Computed values

Sr2Fe3Au6 (R-3c)
functional: DFT-PBE
lattice parameter along the a axis: 8.459 Å
c-axis length: 21.74 Å

Sr2PbSnO6 (Fm-3m)
functional: DFT-r2SCAN
lattice parameter along the a axis: 8.300 Å
crystal density: 6.937 g/cm3
⟨dNN⟩: 2.220 Å